DFT results

At the r²SCAN+SOC level, N₂NbTa₃Zr₂ (P4mm, tetragonal) (-0.8% biaxial strain in the (001) plane) shows a calculated band gap Eg of 0.0 eV.